SiMe3Cl adsorbed on β-Si3N4(10-10) with 4.5 NH2 and 4.5 NH per nm², molecular adsorption, coverage 0.76 nm⁻² by r2SCAN+rVV10 => smallest interatomic distance between non-bonded adsorbate H and surface H atoms 2.06 Å, largest Δd(Si-Cl) on adsorption 0.015 Å